Computed values

| formula | symmetry | system | method | remark | result |
|---|---|---|---|---|---|
| polar orthorhombic (Pca21) Hf0.5Zr0.5O2 with W on 6.25% of the cation sites and compensating vacancies on 3.12% of the cation sites | - | stress-free, one quasi-random Zr15Hf14W2O64 cell | r2SCAN+rVV10 | - | calculated density 8.197 g/cm3; effective frequency of the polar phonons 303 cm⁻¹ |
| amorphous SiO2 with 4.1 OH per nm² | - | reaction Ru(chd)(CO)3 → Ru(chd)(CO)2* + CO (Ru(chd)(CO)3 = tricarbonyl(1,3-cyclohexadiene)ruthenium) at a full inhibitor layer of butylphosphonic acid (bound by BuPO3H2 + OH* → PC4H10O3* + H2O; 3.4 per nm²), less one molecule per cell,, 1.45 nm² cell | r2SCAN+rVV10 | not checked against measurements; from a constrained structure, not a true saddle; one patch of a glass that a learned potential made; the slab has a lower form | apparent activation energy relative to the separated reactants 1.39 eV; Ea from the adsorbed state 2.23 eV; shift of the transition-state energy by the inhibitor, inhibited less uninhibited surface, each at its best site 0.51 eV |
| NbIr3 | Pm-3m | r2SCAN structure | r2SCAN with spin–orbit coupling | - | Sharvin conductance per unit area through the (001) plane 0.580 ×10¹⁵ S/m²; Sharvin conductance per unit area through the (110) plane 0.549 ×10¹⁵ S/m²; Sharvin conductance per unit area through the (111) plane 0.561 ×10¹⁵ S/m² |
| cristobalite-like GeSe2 | I-42d | As on Ge's site, with the pure elements as reservoirs | HSE06 | not checked against measurements | formation energy for EF in the middle of the band gap 1.66 eV; favoured charge state with the Fermi energy at the middle of the band gap 0.00 e; formation energy (charge +1, Fermi level at VBM) 0.45 eV; formation energy (charge 0, Fermi level at VBM) 1.66 eV; formation energy (charge -1, Fermi level at VBM) 2.91 eV |
| a-InGaZnO₄ (cooling rate 270 K/ps) | - | O atom (bonded to 1 In, 1 Ga and 1 Zn; 3.41 Å from the defect) at interstitial H (charge +1; as a hydroxyl; nearest metals Ga at 2.4 Å, Zn at 2.4 Å, Zn at 2.6 Å, Zn at 2.9 Å and Zn at 3.2 Å) | HSE06 on r2SCAN geometries | such values missed their lab check; a learned potential made the glass | ¹⁷O quadrupolar coupling constant C_Q 4.79 MHz |
| BBr₂ + SiH₃Br abstraction channel of the gas-phase BBr₃ + SiH₃ reaction | - | - | transition-state theory with Eckart tunneling on PW6B95-D3(BJ)//ωB97X-D3(BJ) | - | base-10 logarithm of the limiting high-pressure rate constant k∞ in cm³ molecule⁻¹ s⁻¹ at 100 °C -16.4; base-10 logarithm of the limiting high-pressure rate constant k∞ in cm³ molecule⁻¹ s⁻¹ at 200 °C -15.8; base-10 logarithm of the limiting high-pressure rate constant k∞ in cm³ molecule⁻¹ s⁻¹ at 300 °C -15.4; base-10 logarithm of the limiting high-pressure rate constant k∞ in cm³ molecule⁻¹ s⁻¹ at 400 °C -15.1 |
| gaseous TeOF | - | name: fluorooxotellurium | r2SCAN-D4//ωB97X-D3(BJ) | not checked against measurements | vertical ionization potential 9.47 eV; IE_ad 9.47 eV; electron affinity (vertical) 1.56 eV; vertical electron detachment energy of the anion 1.84 eV |
| interstitial C at the Si-terminated CoSi₂(111)/N-terminated WC-type TaN(0001) coincidence interface | - | one solute atom per 0.86 nm², matched at 7:12 surface cells, rotated by 10.9°, TaN strained by -2.2% and -2.2% | r2SCAN | this method missed its lab check; an idealized interface, with no sites tried inside the TaN; a lower structure may exist; the clean interface may be only metastable; a lower, rearranged form isn't counted; the conductor would break within itself first; the fracture surfaces are metastable | Rice-Wang embrittlement energy per solute atom, signed negative for embrittlers and positive for cohesion enhancers, solute ending up on the TaN fracture surface 0.77 eV; segregation-induced change in W_sep per unit area (solute staying on the TaN fracture surface) 0.14 J/m2 |
| gas-phase reaction TiF₄ + HCl → TiClF₃ + HF | - | - | ωB97M-V//ωB97X-D3(BJ) | - | Eckart κ(T) for the highest transition state at T = 100 °C 1.2; Eckart κ(T) for the highest transition state at T = 200 °C 1.1; Eckart κ(T) for the highest transition state at T = 300 °C 1.1; Eckart κ(T) for the highest transition state at T = 400 °C 1.1 |
| alpha-Al₂O₃ | - | Hᵢ-Y_Al pair, charge +1, C1 symmetry | HSE06 at r2SCAN's lattice | - | H-O bond distance at the defect site 0.986 Å; d(H···O) from the defect H to the closest acceptor it faces 1.727 Å |
| CH₂CNC on the (0001) surface of ruthenium | - | - | optB88-vdW//rev-vdW-DF2 | the same calculation in rev-vdW-DF2 missed its lab check | E_form (ref. CH₄(g), NH₃(g), H₂(g)) 3.83 eV |
| gas-phase reaction AlF3(CO) → AlF3 + CO | - | - | a collision-limit estimate on ωB97M-V//PBE0-D3(BJ) | not checked against measurements | log10 of an upper bound on the high-pressure rate constant in s⁻¹ at 200 °C 10.6; log10 of an upper bound on the high-pressure rate constant in s⁻¹ at 300 °C 11.7; log10 of an upper bound on the high-pressure rate constant in s⁻¹ at 400 °C 12.4 |